Compound	Symmetry	System	Theory	Remark	Surface energy γ [J/m^2]
TlFeBr3	Pnma	(001) surface, 15.1 Å film	hybrid DFT (HSE06)	-	0.08
RbSb	P212121	(001) face, film 12.7 angstroms in thickness	DFT (r2SCAN)	-	0.17
LaAgPb	P63mc	(11-20) face, film 9.7 angstroms in thickness	r2SCAN+SOC	doubtful: it includes the strain energy of another functional's geometry	1.01
CaMg2Y3	P4/mmm	(110) face, film 5.3 angstroms in thickness	SG4	doubtful: it includes the strain energy of another functional's geometry	0.89
CaZnIn	P-62m	(10-10) face, film 18.8 angstroms in thickness	MACE-MPA-0 (machine-learned potential)	-	0.69
LaC8	P6/mmm	(10-10) face, film 8.6 angstroms in thickness	DFT-PBEsol	-	2.53
SrTiO3	P21/m	(100) surface, 5.4 Å film	SevenNet-l3i5 (machine-learned potential)	-	0.70
CsCl-type iron monosilicide	-	(110) face, film 13.5 angstroms in thickness	HISS	doubtful: it includes the strain energy of another functional's geometry	2.36
ScAgSe2	P212121	(001) face, film 13.1 angstroms in thickness	DFT (r2SCAN)	-	0.47
TaNbSn	I4mm	(100) face, film 12.3 angstroms in thickness	DFT-PBEsol	-	2.30
In2Se (indium(I) selenide)	P-3m1	(0001) face, film 11.1 angstroms in thickness	DFT-PBEsol	-	0.37
Ca2Ag	I4/mmm	(100) face, film 7.3 angstroms in thickness	DFT (r2SCAN)	-	0.74
GaSiO3	P-31m	(10-10) face, film 8.1 angstroms in thickness	MS-B86bl	doubtful: it includes the strain energy of another functional's geometry	1.08
Hf8Al	I4/mmm	(110) face, film 13.2 angstroms in thickness	MACE-MPA-0 (machine-learned potential)	-	1.78
BaAu2InSn	P4/nmm	(110) face, film 9.8 angstroms in thickness	hybrid DFT (HSE06)	doubtful: it includes the strain energy of another functional's geometry	0.60
TaMo2	P4/mmm	(110) face, film 4.5 angstroms in thickness	r2SCAN+SOC	-	2.99
Ca2AsH	P4/nmm	(100) surface, 8.7 Å film	DFT (LDA)	doubtful: it includes the strain energy of another functional's geometry	0.77
CdZn4Se3Te2	Imm2	(010) face, film 8.4 angstroms in thickness	DFT (r2SCAN)	doubtful: it includes the strain energy of another functional's geometry	0.34
LaNi2Ga	P63/mmc	(10-10) face, film 7.2 angstroms in thickness	PET-OMat-S (machine-learned potential)	-	1.47
NaIrS2	P-3m1	(10-10) face, film 9.4 angstroms in thickness	PET-MAD-S 1.6+D3(BJ) (machine-learned potential)	-	1.17
Ag2CuAl2	R3m	(11-20) face, film 7.1 angstroms in thickness	SevenNet-l3i5 (machine-learned potential)	-	0.93
RaAg2SnS4	I222	(010) face, film 10.8 angstroms in thickness	SCAN+rVV10	doubtful: it includes the strain energy of another functional's geometry	0.40
BeGeSb2	I-42d	(110) face, film 8.2 angstroms in thickness	hybrid DFT (HSE06)	doubtful: it includes the strain energy of another functional's geometry	0.76
CaPtSi	Pnma	(010) face, film 4.3 angstroms in thickness	DFT-PBEsol	-	1.01